- (100)-oriented SrCuGaN surface in P4/nmm, no. 129, 15.0 Å thick film: HSE06 hybrid DFT calculated bandgap 0.0 eV
- HfGeO4 in C2/c, no. 15, bismuth-for-hafnium substitution, 1 in every 4 substituted: DFT (PBEsol) (remark: doubtful: it relaxed to a cell whose proportions differ from the given one's by over 8%) net spin magnetisation per cell 0.354 Bohr magnetons, highest spin moment of any atom 0.072 Bohr magnetons
- cubic Laves phase LaAl2 in Fd-3m, no. 227, gallium-for-aluminum substitution, 1 in every 16 substituted: HSE06 hybrid DFT density of electronic states g(E) within roughly 0.4 eV on either side of the Fermi level 0.461 states/eV per atom
- Sc2NbZn in P4/mmm, no. 123, neutral scandium-on-niobium antisite defect, pure-element reservoirs, 32-atom supercell: DFT (PBEsol) energy of formation -0.2 eV
- (11-20)-oriented SrMg2F6 surface in P-31m, no. 162, 10.5 Å thick film: DFT (PBEsol) VBM depth below vacuum 8.3 eV
- (100)-oriented marcasite-type RuN2 surface, 8.1 Å thick film: HSEsol+SOC (remark: doubtful: it includes the strain energy of another functional's geometry) surface energy σ 2.9 J/m²
- K2NiO2, thin (110)-oriented layer, ~11 Å thick, outermost Ni replaced by Fe: r2SCAN meta-GGA VBM depth below vacuum 3.5 eV
- 2H-WTe2 in P63/mmc, Mg substituting for W, 1 in 8: rVV10 calculated HOMO-LUMO gap 0.000 eV
- TlAsSe3 in P21, no. 4: PET-MAD-S 1.6 (machine-learned potential) ΔE_f -0.2 eV atom⁻¹
- CdS in P42/mnm, no. 136: BEEF-vdW (remark: doubtful: it includes the strain energy of another functional's geometry) ΔE_f -0.6 eV atom⁻¹ [measured: CdS (greenockite, P63mc): formation enthalpy -161.9 kJ/mol (298.15 K)]
- Sr4SeTe3 in Cmmm: r2SCAN meta-GGA ρ 4.676 g/cm³, mean nearest-neighbour (NN) spacing 3.269 angstrom, cell length a 9.350 angstrom, lattice parameter b 13.21 angstrom, unit cell dimension c 4.669 angstrom, Sr–neighbour distance averaged over the 6 closest atoms 3.304 angstrom
- VMo2S4 in P-1, no. 2, titanium-for-vanadium substitution, 1 in every 4 substituted: r2SCAN meta-GGA (remark: doubtful: the cells may differ in a second way, such as a distortion that only some of them made, so their differences needn't come from the stated change) density of electronic states g(E) within roughly 0.4 eV on either side of the Fermi level 0.351 states/eV per atom
- SnGe2N4 in I-42d, no. 122: DFT-LDA calculated largest gap near E_F 1.069 eV, calculated HOMO-LUMO gap 1.069 eV
- Rb2HgO2 in I4/mmm, no. 139, nitrogen-for-oxygen substitution, 1 in every 18 substituted: vdW-DF-C09 net spin magnetisation per cell 1 Bohr magnetons, highest spin moment of any atom 0.834 Bohr magnetons
- KAuSe in Cmcm, (010) surface, 8.1 Å film: r2SCAN meta-GGA surface energy σ 0.2 J/m²
- (100)-oriented YWN3 surface in Ama2, no. 40, 7.5 Å thick film: DFT-LDA conduction band minimum below the vacuum level 2.6 eV
- InGa2AlAs4 in I-42m, no. 121, neutral arsenic vacancy, 32-atom simulation cell: r2SCAN meta-GGA mean outward relaxation of the nearest neighbours around the defect -0.169 angstrom, maximum host-atom displacement Δr_max 0.890 angstrom
- orthorhombic SnS in Pnma, no. 62, cadmium-for-tin substitution, 1 in every 16 substituted: HSEsol calculated largest gap near E_F 1.382 eV, calculated HOMO-LUMO gap 1.382 eV [measured: undoped SnS (Pnma): band gap 1.08 eV (300 K, optical absorption)]
- (001)-oriented Lu2ZrO5 surface in Cmcm, no. 63, 10.7 Å thick film: r2SCAN meta-GGA surface energy σ 1.5 J/m²
- AgSbSe3 in C2/m, no. 12, neutral antimony vacancy, pure-element reservoirs, 30-atom supercell: PET-OMat-S (machine-learned potential) energy of formation 1.9 eV
- NbWMo14 in P4/mmm, no. 123, neutral molybdenum vacancy (site 5 of 5), 32-atom simulation cell: r2SCAN+rVV10 density of electronic states g(E) within roughly 0.4 eV on either side of the Fermi level 0.551 states/eV per atom
- NiAl12 in Im-3, (001) surface, 7.5 Å film: DFT (PBEsol) work function Φ 4.1 eV
- Hf8C3N3 in P-1, no. 2, neutral hafnium vacancy (site 2 of 5), pure-element reservoirs, 28-atom supercell: r2SCAN+SOC (remark: doubtful: it includes the strain energy of another functional's geometry) energy of formation 3.2 eV
- (010)-oriented BeHgZnTe3 surface in Imm2, no. 44, 4.3 Å thick film: r2SCAN meta-GGA surface energy σ 0.2 J/m²